First-principles data

## trigonal Ti4MoS5Se5 (P3m1)
hybrid DFT (HSE06) results
N(E) within ~0.4 eV of EF: 0.221 states/eV per atom

## Ba9Te2Se (C2/m)
DFT (r2SCAN) results
N(E) within ~0.4 eV of EF: 1.225 states/eV per atom

## K2AuBr4 (P4/mmm)
DFT (PBEsol) results
remark: doubtful: a missing or small moment may come from starting with too little spin, or none
N(E) within ~0.4 eV of EF: 0.286 states/eV per atom

## orthorhombic MgScB4 (Pmmm), SL with (m, n) = (1, 1)
hybrid DFT (HSE06) results
N(E) within ~0.4 eV of EF: 0.148 states/eV per atom

## orthorhombic BaCdSn (Cmcm)
SOGGA results
N(E) within ~0.4 eV of EF: 0.377 states/eV per atom

## cubic PtAg3 (Pm-3m)
DFT (r2SCAN) results
N(E) within ~0.4 eV of EF: 0.275 states/eV per atom
highest Gamma-point phonon wavenumber of the calculated cell: 186.4 cm-1

## rhombohedral Cd7S5SeTe (R3m)
DFT (r2SCAN) results
N(E) within ~0.4 eV of EF: 0.090 states/eV per atom

## orthorhombic TiAg2Au (Fmmm)
HSE03 results
N(E) within ~0.4 eV of EF: 0.424 states/eV per atom
spin polarization near the Fermi level: 20.69 %
highest spin magnetic moment among all atomic sites: 1.414 μ_B

## Ba2MgCdAu4Zn2 (C222)
vdW-DF results
N(E) within ~0.4 eV of EF: 0.451 states/eV per atom
E_mix (ref. BaMgAu2Zn and BaCdAu2Zn, both I-4m2): -3.691 meV/atom

## tetragonal HfZrMoNi (P4mm)
DFT (PBEsol) results
N(E) within ~0.4 eV of EF: 0.846 states/eV per atom

## monoclinic Zr2C (C2/m)
DFT (PBEsol) results
N(E) within ~0.4 eV of EF: 0.565 states/eV per atom
highest Gamma-point phonon wavenumber of the calculated cell: 585.4 cm-1

## tetragonal Ta2TiC3 (P4/nmm)
DFT (PBEsol) results
N(E) within ~0.4 eV of EF: 0.288 states/eV per atom

## trigonal ordered In1.5Ga0.5Sb (P-3m1)
hybrid DFT (HSE06) results
N(E) within ~0.4 eV of EF: 0.327 states/eV per atom
highest Gamma-point phonon wavenumber of the calculated cell: 119.4 cm-1
E_mix (ref. In2Sb and Ga2Sb, both P63/mmc): 9.921 meV/atom

## monoclinic Hf2ZrN (C2)
DFT (PBEsol) results
N(E) within ~0.4 eV of EF: 0.615 states/eV per atom
isotropic shear modulus μ (Hill approximation): 76.56 GPa
E_Hill: 197.4 GPa
highest Gamma-point phonon wavenumber of the calculated cell: 528.6 cm-1
E_mix (ref. Hf3N and Zr3N, both P6322): 1.115 meV/atom
isotropic Poisson ratio (VRH): 0.289

## orthorhombic BaCu2Si2N (Fmmm)
HSE12 results
N(E) within ~0.4 eV of EF: 0.233 states/eV per atom
highest Gamma-point phonon wavenumber of the calculated cell: 977.6 cm-1

## cubic Ta3Pt (Pm-3n)
DFT (PBEsol) results
N(E) within ~0.4 eV of EF: 0.996 states/eV per atom
isotropic shear modulus μ (Hill approximation): 104.3 GPa
E_Hill: 273.7 GPa
stiffness matrix element C11: 464.3 GPa
stiffness matrix element C12: 131.9 GPa
stiffness matrix element C44: 75.64 GPa

## trigonal ordered NbS0.75Se1.25 (P3m1)
v2-sregTM results
N(E) within ~0.4 eV of EF: 0.722 states/eV per atom

## AlNiPt2 (P4/mmm)
hybrid DFT (HSE06) results
N(E) within ~0.4 eV of EF: 0.278 states/eV per atom
spin polarization near the Fermi level: -42.07 %
highest spin magnetic moment among all atomic sites: 1.077 μ_B

## monoclinic Rh10SnPb (C2/m), ε_[100] = -2%, uniaxial
DFT (r2SCAN) results
N(E) within ~0.4 eV of EF: 1.168 states/eV per atom
strain energy: 3.763 meV/atom
tension-positive uniaxial stress: -4.105 GPa

## arsenopyrite-type RhP2 (P21/c)
DFT (r2SCAN) results
N(E) within ~0.4 eV of EF: 0.352 states/eV per atom

## monoclinic In2Ga2N3As (Cm)
OFR2 results
N(E) within ~0.4 eV of EF: 0.116 states/eV per atom

## rhombohedral Ni2PtAg3Bi6 (R-3)
AM05 results
N(E) within ~0.4 eV of EF: 0.407 states/eV per atom

## tetragonal CrWMo2Pt8 (I4/mmm)
PBEsol+SOC results
N(E) within ~0.4 eV of EF: 0.762 states/eV per atom
highest spin magnetic moment among all atomic sites: 1.200 μ_B
largest absolute orbital contribution to an atom's magnetic moment: 0.040 μ_B

## orthorhombic V3Mn6AlGa2 (Immm)
r²SCAN+rVV10 results
remark: doubtful
N(E) within ~0.4 eV of EF: 0.461 states/eV per atom
spin polarization near the Fermi level: 7.22 %
highest spin magnetic moment among all atomic sites: 3.418 μ_B

## Hf8Rh2AgAu (I4/mmm), -1% biaxial strain in the (110) plane
DFT (PBEsol) results
N(E) within ~0.4 eV of EF: 0.609 states/eV per atom
strain energy: 2.583 meV/atom
half-trace of the in-plane stress tensor (compression negative): -2.153 GPa

## orthorhombic Sn2Pb3Si3 (Amm2)
r²SCAN+SOC results
N(E) within ~0.4 eV of EF: 0.164 states/eV per atom

## cubic Be4TeO3 (P-43m)
DFT (PBEsol) results
N(E) within ~0.4 eV of EF: 0.182 states/eV per atom

## orthorhombic BaCd2AgZn (Fmm2)
DFT (r2SCAN) results
N(E) within ~0.4 eV of EF: 0.592 states/eV per atom

## monoclinic BaSrAu2Sn (C2)
DFT (r2SCAN) results
N(E) within ~0.4 eV of EF: 0.328 states/eV per atom
highest Gamma-point phonon wavenumber of the calculated cell: 121.5 cm-1
E_mix (ref. Ba2Au2Sn and Sr2Au2Sn, both Immm): 10.96 meV/atom

## orthorhombic SrRh2Sn2 (Fmmm)
r²SCAN+rVV10 results
N(E) within ~0.4 eV of EF: 0.425 states/eV per atom

## orthorhombic Ti6W3NiPd2 (Immm)
r²SCAN+rVV10 results
N(E) within ~0.4 eV of EF: 0.551 states/eV per atom
E_mix (ref. Ti2WNi and Ti2WPd, both Fm-3m): 1.486 meV/atom

## tetragonal Sc4HfZrCo6 (I4/mmm)
r²SCAN+rVV10 results
N(E) within ~0.4 eV of EF: 0.386 states/eV per atom
spin polarization near the Fermi level: 38.94 %
highest spin magnetic moment among all atomic sites: 1.155 μ_B